Calculated properties

clean β-Ga2O3(010) slab, surface Ga atom (bonded to H and 3 O; 0.1 Å above the adsorbate-free surface's top heavy atom) beside reacted SiH4 (split into SiH3 (on O) and H (on Ga)), adsorption density 0.73 nm⁻² / PBEsol ΔSCF on r2SCAN+rVV10 geometries (remark: its lab check passed, but had no case like this; the surface is metastable, as it has a lower form; its calibration, in a metal, may not carry over; other products may be lower) / core-level Ga 2p3/2 binding energy (from the vacuum level of the adsorbate-free surface, calibrated to one measured line): 1122.99 eV